First-principles data

## CHOH* → CH* + OH* on Pt(111)
rev-vdW-DF2 results
remark: this method missed its lab check
Ea from the adsorbed reactant: 1.10 eV

## a Ga dangling bond (backed by two As and one O) near the interface of Al2O3 on Ga-terminated GaAs(001), 0.5 Å into the GaAs from interface 2, the lower cation-terminated (001) face of GaAs against Al2O3, total charge 0, reaction: among the atoms of Ga• + HCl, a step that breaks Ga-As, O-Al, O-Al and O-H and forms Ga-H, Al-O and O-Al
LC-ωPBE results
remark: one path at one site in one model; an end point may not be fully relaxed; may include a change elsewhere in the stack; the path dips below its end; not checked against measurements
ΔEFS vs. DB⁰ + HCl(g): -0.34 eV

## CO2 adsorbed on bare α-Al2O3(0001), coverage 0.73 per nm², intact
ωB97M-V//r2SCAN+rVV10 results
adsorption energy (negative if bound): -1.54 eV

## CdS (cadmium sulfide) in P63mc, shear displacement of 1/3[-1-123] across the (11-22) slip plane, interlayer distance across the slip plane: 1.34 Å
DFT (r2SCAN) results
remark: not checked against measurements
unstable stacking fault energy γ_usf with relaxation only normal to the slip plane: 957 mJ/m²
fractional slip displacement at the energy maximum, relaxed only along the plane normal: 0.75
peak restoring shear stress from the GSFE curve, normal-only relaxation: 8.33 GPa

## the aqueous cleavage of the Si-N bond of SiF3-NHSiH3 (a cluster model of silicon nitride) by water, 3 further explicit waters, in pure water, associative path
r2SCAN-D4/SMD//B3LYP-D4 results
remark: this method missed its lab check; no saddle was found, so a constrained structure stands in for it
Gibbs free energy of the fourth transition state (Si-N bond cleavage) relative to the separated reactants at 25 °C: -12.9 kJ/mol

## rutile germanium dioxide, substitutional C on the O site (CO), defect charge q = 0, n_def = 1 × 10^20 cm^-3, orientation-averaged
HSE06 (partly with r2SCAN force constants) + T-matrix and Boltzmann transport results
remark: the same calculation in r2SCAN missed its lab check; the change in the bonds probably reaches beyond the atoms calculated
LTC at 300 K with a 20 nm boundary MFP: 14.0 W/m-K
LTC at 300 K with a 100 nm boundary MFP: 24.5 W/m-K
LTC at 300 K with a 1000 nm boundary MFP: 36.9 W/m-K

## gaseous InO(OH), name: hydroxooxoindium
ωB97X-D3(BJ) results
ZPE correction: 0.403 eV

## bare Ru(0001) slab, reaction Ru(EtCp)2 → C14H17Ru* + H* (by C-H scission; Ru(EtCp)2 = bis(ethylcyclopentadienyl)ruthenium) at a full inhibitor layer of iodoethane (bound by EtI → C2H4* + I* + ½ H2; 2.5 per nm²), less one molecule per cell,, 1.57 nm² of surface per supercell
r2SCAN+rVV10 results
remark: not checked against measurements
ETS relative to the separated reactants: -1.12 eV
activation barrier from the adsorbed state: 0.23 eV
shift of the transition-state energy by the inhibitor, inhibited less uninhibited surface, each at its best site: 1.18 eV
reaction energy from the separated reactants to the adsorbed products: -1.94 eV

## wurtzite AlN doped with 16.7% Lu on the cation sites, (0001) film, biaxial strain ε = +3%, one quasi-random cation arrangement in an Al40Lu8N48 cell
DFT (LDA) results
remark: not checked against measurements
lattice parameter a: 3.284 Å
c lattice parameter: 4.855 Å

## bare Mo(110) slab, reaction ZnEt2 → ZnEt* + Et* (ZnEt2 = diethylzinc) at a full inhibitor layer of aniline (bound by aniline → C6H6N* + ½ H2; 2.6 per nm²), less one molecule per cell,, 1.54 nm² of surface per supercell
rev-vdW-DF2//r2SCAN+rVV10 results
remark: not checked against measurements; from a constrained structure, not a true saddle
ETS relative to the separated reactants: -1.42 eV
activation barrier from the adsorbed state: 0.14 eV
shift of the transition-state energy by the inhibitor, inhibited less uninhibited surface, each at its best site: 0.24 eV

## Si (silicon), Sb–Au defect pair (SbSi–AuSi), overall spin moment 1 μB when the defect charge is +1, 2 μB when it is 0
DFT (r2SCAN) results
remark: the spin is unsure; such energies were too low in their lab check
Eem for electron capture at q = +1 (vertical, if radiative): 0.54 eV
vertical defect-to-conduction-band transition energy, initial charge 0: 0.68 eV
Eem for hole capture at q = 0 (vertical, if radiative): 0.09 eV
vertical photoionisation energy for hole release from charge state +1: 0.23 eV

## Ga-Zn-O in the amorphous phase (Ga:Zn at. ratio 1:2), Ga atom (bonded to 4 O at 1.83 to 1.86 Å), no defects, quench #1
LAK on r2SCAN geometries results
remark: such values missed their lab check; a learned potential made the glass
⁷¹Ga C_Q: 6.2 MHz

## amorphous organosilicate dielectric (SiCOH) averaging 0.67 methyl groups per silicon atom (simulated as Si27C18O45H54), reaction Si-CH3 + HF → Si-F + CH4 of one molecule with one Si-CH3 bond, attack on Si bonded to 3 O and 1 C, cleaving one 1.83 Å bond to C that carries 3 H and 1 Si, at 109°, 110° and 113° to that bond, site chosen for low TS energy
r2SCAN+rVV10 results
remark: the glass is a bond-switching model
ΔE_ZPE (free gas + empty glass → pre-reactive complex): 0.08 eV
ZPE correction to the barrier measured from the separated reactants (free gas and empty glass): -0.02 eV
ZPE of products minus ZPE of reactants (free gas and empty glass as reactants, by-product removed to the gas phase): 0.04 eV

## amorphous InGaZnO_x (In/Ga/Zn molar ratio 4/2/3), O atom (bonded to 3 In and 1 Ga; 2.73 Å from the defect) at an O vacancy holding one H (charge +1; as H on metal; the missing O was bonded to 2 In and 1 Ga; nearest metals Ga at 1.7 Å, In at 2.2 Å, In at 2.3 Å, Zn at 2.7 Å and Zn at 3.5 Å)
DFT (r2SCAN) results
remark: not checked against measurements; a learned potential made the glass; without the cell's charged background, about 0.2 eV higher per unit of positive charge; with the core hole its sign may differ
initial-state O 1s core-level shift (CLS) from the mean O binding energy in the defect-free film: 0.68 eV
initial-state O 1s core-level shift (CLS) from the same atom's binding energy in the pristine structure: -0.12 eV

## extra Ca atom in OSG (SiCOH) with a methyl group on every Si, charge q = +2, average of all cells
DFT (r2SCAN) results
remark: the glass is a bond-switching model; a saddle is unconfirmed
Bader charge of Ca at the migration saddle point: 1.68 e
total spin moment at the transition state (TS) of the hop: 0 μB
distance from Ca to its nearest atom at the transition state of migration: 2.26 Å
transition-state strain energy of the glass matrix for migration: 1.61 eV

## hydroxylated m-ZrO2(-111) surface (4.5 bridging OH/nm²), reaction [C4H9S]* + MoCl5 → Cl* + [C4H9S]MoCl4 at a full inhibitor layer of butanethiol (bound by BuSH + OH* → C4H9S* + H2O; 3.0 per nm²), 1.33 nm² of surface per supercell
optB88-vdW//r2SCAN+rVV10 results
remark: not checked against measurements
ΔE, separated reactants → separated products: -0.20 eV

## pristine (100) surface of TiN, reaction [CH3O]* + Ru(EtCp)(dmpd) → dmpd* + [CH3O]Ru(EtCp) (Ru(EtCp)(dmpd) = (2,4-dimethylpentadienyl)(ethylcyclopentadienyl)ruthenium) at a full inhibitor layer of trimethoxy(propyl)silane (bound by Si(nPr)(OMe)3 → SiC5H13O2* + CH3O*; 1.7 per nm²), less one molecule per cell,, 1.78 nm² of surface per supercell
r2SCAN+rVV10 results
remark: not checked against measurements
ΔE, separated reactants → separated products: 1.95 eV

## AuAl2 (purple plague) in Fm-3m, fluorite structure, uniaxial tension along [100], all other stress components relaxed
DFT (r2SCAN) results
volume strain εV in tension at ε = 1%: 0.2 %
volume strain εV in tension at ε = 2.5%: 0.5 %
volume strain εV in tension at ε = 5%: 1.0 %
volume strain εV in tension at ε = 7.5%: 1.6 %
volume strain εV in tension at ε = 10%: 2.1 %
volume strain εV in tension at ε = 12.5%: 2.8 %

## amorphous InGaZnO_x (In/Ga/Zn molar ratio 2/1/2), Zn atom (bonded to 4 O; 3.38 Å from the defect) at an O vacancy holding one H (charge -1; as H on metal; the missing O was bonded to 3 In and 1 Ga; nearest metals Ga at 1.6 Å, In at 2.2 Å, In at 2.4 Å, In at 2.5 Å and Ga at 3.4 Å)
DFT (r2SCAN) results
remark: such values missed their lab check; a learned potential made the glass; the structure isn't a minimum in HSE06; it may ionize in a larger cell; metals trap two of the electrons, and in HSE06 such forms are almost never as stable as charge +1; the sign means little, as η is near 1
QCC C_Q for Zn-67: -18.3 MHz
asymmetry parameter of the nuclear quadrupole interaction: 0.91

## As substitutional at the Se site of freestanding single-layer 1T-PtSe2
rev-vdW-DF2 results
remark: a lower bound, as the guest's own compounds aren't counted; not checked against measurements
defect formation energy in the neutral charge state, Pt-rich limit, elemental solid As reference: 0.52 eV
defect formation energy in the neutral charge state, Se-rich limit, elemental solid As reference: 0.96 eV

## free-standing (0001) film of 4 cation layers cut from layered hexagonal (P63/mmc) GaN, indices defined for lattice constants 3.3, 3.3, 4.7 Å, nothing adsorbed
r2SCAN+rVV10 results
remark: not checked against measurements
CN_eff (cation layer 1 from the higher-E_vac side): 3.4
CN_eff (cation layer 2 from the higher-E_vac side): 3.5
CN_eff (cation layer 3 from the higher-E_vac side): 3.5
CN_eff (cation layer 4 from the higher-E_vac side): 3.4

## gas-phase dissociation IrH(chd) → IrH + chd, chd: 1,3-cyclohexadiene
r2SCAN-D4//ωB97X-D3(BJ) results
remark: not checked against measurements
energy required to break the bond at T = 0 K: 3.25 eV

## reactant complex for HfCl4 + cyclo[OSiH2OSiH2] → Hf(OSiH2OSiH2Cl)Cl3 in the gas phase, singlet; second reactant: a molecular model of a siloxane ring of two Si; surface modeled: silica
PBE0-D3(BJ)//ωB97X-D3(BJ) results
remark: not checked against measurements
enthalpy minus the summed enthalpies of the isolated reactants, all at 298 K: -83.8 kJ/mol

## gas-phase reaction Al(CH3CH2CH2CH2)(CH3)2 → AlH(CH3)2 + CH3CH2CHCH2
PBE0-D3(BJ) results
remark: the same calculation in ωB97M-V missed its lab check
molar reaction enthalpy at 298 K: 129.0 kJ/mol
ΔrS at 298 K, 1 bar: 175 J/(mol K)